r2SCAN+U gives Ca3Fe2Hf2SiO12 [I4_1/acd] a Si–O nearest-neighbor distance of 1.64 Å, a Fe–O nearest-neighbor distance of 1.88 Å, a Hf–O nearest-neighbor distance of 2.05 Å and a Ca–O nearest-neighbor distance of 2.38 Å.

DFT-r2SCAN gives BaAg3Al [Cmcm] a NN Al–Al separation of 2.72 Å, an Ag–Al nearest-neighbor distance of 2.73 Å and a Ba–Ag nearest-neighbor distance of 3.35 Å.

DFT-r2SCAN gives Sr4Pd3Si [Pmm2] a Pd–Si nearest-neighbor distance of 2.42 Å, a NN Pd–Pd separation of 2.75 Å, a Sr–Pd nearest-neighbor distance of 3.09 Å and a Sr–Si nearest-neighbor distance of 3.14 Å.

DFT-r2SCAN predicts that Ag4Ga3Al [C2/m] has an Ag–Ga nearest-neighbor distance of 2.75 Å and an Ag–Al nearest-neighbor distance of 2.77 Å.

DFT-r2SCAN predicts that Tb4Mg3Co2 [P2/m] has a NN Co–Co separation of 2.32 Å, a Tb–Co nearest-neighbor distance of 2.72 Å, a Mg–Co nearest-neighbor distance of 3.08 Å and a NN Mg–Mg separation of 3.13 Å.

DFT-r2SCAN predicts that Ti2Pd2Cu2InAl [P-4m2] has a Pd–Al nearest-neighbor distance of 2.62 Å, a Ti–Pd nearest-neighbor distance of 2.62 Å, a Ti–Cu nearest-neighbor distance of 2.63 Å and a Cu–In nearest-neighbor distance of 2.75 Å.

DFT-r2SCAN predicts that SrMgAg5 [I-4m2] has a Mg–Ag nearest-neighbor distance of 2.74 Å, a NN Ag–Ag separation of 2.81 Å and a Sr–Ag nearest-neighbor distance of 3.15 Å.

DFT-r2SCAN predicts that Y3Rh9Ga3Si2 [P-62m] has a Rh–Si nearest-neighbor distance of 2.37 Å, a Rh–Ga nearest-neighbor distance of 2.60 Å and an Y–Rh nearest-neighbor distance of 2.80 Å.

r2SCAN+rVV10 predicts that Tl4TeBr2 [I-42d] has a Tl–Br nearest-neighbor distance of 3.24 Å and a Tl–Te nearest-neighbor distance of 3.29 Å.

r2SCAN+rVV10 gives KNaCeSe3 [P21/m] a Ce–Se nearest-neighbor distance of 2.71 Å, a Na–Se nearest-neighbor distance of 2.95 Å and a K–Se nearest-neighbor distance of 3.18 Å.

DFT-r2SCAN gives LiEu2RuO6 [P2_1/c] a Ru–O nearest-neighbor distance of 1.94 Å, a Li–O nearest-neighbor distance of 2.00 Å and a Eu–O nearest-neighbor distance of 2.30 Å.

DFT-r2SCAN predicts that Ca3Ni7Ag2 [R-3m] has a NN Ni–Ni separation of 2.46 Å, a Ni–Ag nearest-neighbor distance of 2.63 Å, a Ca–Ni nearest-neighbor distance of 2.86 Å and a Ca–Ag nearest-neighbor distance of 2.93 Å.

r2SCAN+rVV10 predicts that Rb7O2Cl3 [I4/mmm] has a Rb–O nearest-neighbor distance of 2.59 Å and a Rb–Cl nearest-neighbor distance of 3.32 Å.

DFT-r2SCAN gives CaLa2Co2 [Cmmm] a NN Co–Co separation of 2.26 Å, a La–Co nearest-neighbor distance of 2.98 Å and a Ca–Co nearest-neighbor distance of 3.92 Å.

r2SCAN+rVV10 predicts that Zn2BeCl6 [C2/c] has a Be–Cl nearest-neighbor distance of 2.02 Å and a Zn–Cl nearest-neighbor distance of 2.25 Å.

DFT-r2SCAN gives HoAgS2 [P4_32_12] an Ag–S nearest-neighbor distance of 2.50 Å and a Ho–S nearest-neighbor distance of 2.71 Å.

r2SCAN+rVV10 gives CsNaTeCl6 [P312] a Te–Cl nearest-neighbor distance of 2.56 Å, a Na–Cl nearest-neighbor distance of 2.76 Å and a Cs–Cl nearest-neighbor distance of 3.43 Å.

DFT-r2SCAN predicts that Sr3Al11 [Immm] has a NN Al–Al separation of 2.68 Å and a Sr–Al nearest-neighbor distance of 3.28 Å.

DFT-r2SCAN predicts that Ta4W3 [R-3m] has a NN Ta–Ta separation of 2.76 Å and a Ta–W nearest-neighbor distance of 2.79 Å.

DFT-r2SCAN gives Pr(OH)2Cl [P2_1/m] an O–H nearest-neighbor distance of 0.96 Å, a Pr–O nearest-neighbor distance of 2.45 Å and a H–Cl nearest-neighbor distance of 2.57 Å.

DFT-r2SCAN predicts that Rb2SrCeO4 [P2/m] has a Ce–O nearest-neighbor distance of 2.20 Å, a Sr–O nearest-neighbor distance of 2.52 Å and a Rb–O nearest-neighbor distance of 2.86 Å.

r2SCAN+rVV10 gives Rb3Y2BiSe6 [C2/m] an Y–Se nearest-neighbor distance of 2.89 Å, a Bi–Se nearest-neighbor distance of 2.95 Å and a Rb–Se nearest-neighbor distance of 3.37 Å.

DFT-r2SCAN predicts that CaAg8Al4 [I4/mmm] has a NN Al–Al separation of 2.68 Å, an Ag–Al nearest-neighbor distance of 2.69 Å and a Ca–Ag nearest-neighbor distance of 3.20 Å.

r2SCAN+U+rVV10 gives Rb2MnPdBr6 [Fm-3m] a Mn–Br nearest-neighbor distance of 2.63 Å, a Pd–Br nearest-neighbor distance of 2.64 Å and a Rb–Br nearest-neighbor distance of 3.72 Å.

r2SCAN+U+rVV10 predicts that Cs2NiGeBr6 [Fm-3m] has a Ni–Br nearest-neighbor distance of 2.58 Å, a Ge–Br nearest-neighbor distance of 2.76 Å and a Cs–Br nearest-neighbor distance of 3.78 Å.

DFT-r2SCAN gives Sr3RhAg2 [Pnma] a Rh–Ag nearest-neighbor distance of 2.73 Å and a Sr–Rh nearest-neighbor distance of 3.06 Å.

r2SCAN+rVV10 predicts that K3Bi2InS6 [C2/m] has an In–S nearest-neighbor distance of 2.68 Å, a Bi–S nearest-neighbor distance of 2.83 Å and a K–S nearest-neighbor distance of 3.12 Å.

r2SCAN+rVV10 predicts that In3SnBi4 [C2/m] has an In–Bi nearest-neighbor distance of 3.08 Å and an In–Sn nearest-neighbor distance of 3.20 Å.

DFT-r2SCAN predicts that YAg2SnS4 [I-4m2] has an Ag–S nearest-neighbor distance of 2.72 Å, a Sn–S nearest-neighbor distance of 2.72 Å and an Y–S nearest-neighbor distance of 2.72 Å.

DFT-r2SCAN predicts that BaMg2PdAl [P4/mmm] has a Pd–Al nearest-neighbor distance of 2.45 Å, a Mg–Pd nearest-neighbor distance of 2.56 Å and a Ba–Mg nearest-neighbor distance of 3.54 Å.

r2SCAN+rVV10 predicts that Hg4MnSe5 [I-4] has a Mn–Se nearest-neighbor distance of 2.52 Å and a Hg–Se nearest-neighbor distance of 2.65 Å.

DFT-r2SCAN predicts that Eu2NiH6 [I4/mmm] has a Ni–H nearest-neighbor distance of 1.57 Å and a Eu–H nearest-neighbor distance of 2.34 Å.